First-principles data

When a freestanding 1.16 nm (100) film of cubic iridium in Fm-3m (6 atomic layers, with 6.7 O atoms/nm² adsorbed in an ordered layer on the top face) is calculated with DFT (r2SCAN), the relaxed d_1,2 (top layer = 1) is 1.899 Å, the relaxed d_2,3 (top layer = 1) is 1.923 Å and the relaxed d_3,4 (top layer = 1) is 1.936 Å.